{"formula": "Pm-3m YZn(100) on Fm-3m CaO(100), fit 2", "xc": "r2SCAN+rVV10", "shortest distance across the interface [angstrom]": 2.12, "interface dipole barrier [eV]": 2.40}
{"formula": "RbCl (100) covered by IrO2 (100), fit 2", "xc": "r2SCAN+rVV10", "shortest distance across the interface [angstrom]": 2.37, "interface dipole barrier [eV]": 3.01}
{"formula": "NaH (100) covered by Al (100)", "xc": "r2SCAN+rVV10", "shortest distance across the interface [angstrom]": 1.79, "interface dipole barrier [eV]": 1.50}
{"formula": "Pm-3m Ti3InN(100) on Fm-3m SrS(100)", "xc": "r2SCAN+rVV10", "shortest distance across the interface [angstrom]": 2.70, "interface dipole barrier [eV]": 2.08}